Calculated properties

| Compound | Space group | Case | Functional | Bulk modulus K [GPa] | lab value |
|---|---|---|---|---|---|
| palladium | - | - | PBEsol | 205 | bulk modulus = 189 GPa (isothermal) |
| ordered GaSbSe₁.₅Te₁.₅ | C2/m | - | MACE-MPA-0 (machine-learned potential) | 16 | - |
| Cu₅MgS₆ | Cm | - | PET-OMat-S (machine-learned potential) | 75 | - |
| ordered LuIn₀.₅Ga₀.₅O₃ | P6̄m2 | - | MACE-MPA-0 (machine-learned potential) | 158 | - |
| Al₂YLaO₆ | P3̄m1 | - | PBEsol | 168 | - |
| AlAgCoAs | Pm | - | PET-OMat-S (machine-learned potential) | 99 | - |
| ordered Cs₀.₈K₀.₂F | C2/m | - | PBEsol | 33 | - |
| HgAg6Cl8 | Fm-3m | - | PET-OMat-S (machine-learned potential) | 35 | - |
| NiPtTe₂ | P3̄m1 | - | PET-OMat-S (machine-learned potential) | 103 | - |
| La4InSnSi4 | P4/m | on the lattice of La4InSnGe4 | SevenNet-0 (machine-learned potential) | 52 | - |
| Al₄Sc₃YN₈ | R3̄m | - | PET-MAD-S 1.6+D3(BJ) (machine-learned potential) | 214 | - |
| AlMoWTi | F4̄3m | - | EAM (force field) | 161 | - |